Simulation summary

We ran RPBE//rev-vdW-DF2 on the O-transfer step from adsorbed CCHC(C)O to the Ru(10-11) surface, CCHC(C)O* → CCHCC* + O* and found that its activation energy (Ea) relative to the adsorbed reactant state is 1.51 eV.
We ran r²SCAN+rVV10//rev-vdW-DF2 on cyclo[CCHCH(O)CHCH]_ads → cyclo[CCCH(O)CHCH]_ads + H_ads at the iridium (211) surface (remark: the same calculation in rev-vdW-DF2 missed its lab check) and found that its activation energy (Ea) relative to the adsorbed reactant state is 0.58 eV.
When the H-transfer step from adsorbed CH3CCH to the Cu(111) surface, CH3CCH* → CH2CCH* + H* is calculated with optB88-vdW//rev-vdW-DF2 (remark: the same calculation in rev-vdW-DF2 missed its lab check), the activation energy (Ea) relative to the adsorbed reactant state is 1.48 eV and the ETS relative to the gas-phase reactant is 0.22 eV.
When the reaction SiF3CH3* → CH3* + SiF3* on Si-terminated C54-TiSi2(111) is calculated with RPBE//rev-vdW-DF2 (remark: the reactant is unbound in this method, so this means little), the activation energy (Ea) relative to the adsorbed reactant state is 1.88 eV.
When the reaction MoOCl4* → MoCl4* + O* on Mo(110) precovered with 10.7 NH per nm² (1.12 nm² cell) is calculated with optB88-vdW//rev-vdW-DF2 (remark: the same calculation in rev-vdW-DF2 missed its lab check on clean surfaces' barriers; the layer rearranges into a higher form than its reference, and a lower one may exist), the activation energy (Ea) relative to the adsorbed reactant state is 0.72 eV, the ETS relative to the gas-phase reactant is -2.73 eV and the ΔEa,app (covered − clean), with gas-phase reference states is 3.14 eV.
When the O-transfer step from adsorbed CHCHO to the Rh(111) surface, CHCHO* → C2H2* + O* is calculated with RPBE//rev-vdW-DF2, the activation energy (Ea) relative to the adsorbed reactant state is 1.41 eV.
When CH2C* dissociation into CH2* and C* on the Si-terminated CoSi2(111) surface is calculated with RPBE//rev-vdW-DF2 (remark: the surface itself rearranges), the activation energy (Ea) relative to the adsorbed reactant state is 1.67 eV.
When the reaction Ni(CH2CHCH2)(CH2CHCH)* → Ni(CH2CHCH2)* + CH2CHCH* on Al/Ni-terminated NiAl(110) is calculated with optB88-vdW//rev-vdW-DF2 (remark: the same calculation in rev-vdW-DF2 missed its lab check; the saddle has no imaginary mode on a rigid slab), the activation energy (Ea) relative to the adsorbed reactant state is 0.53 eV.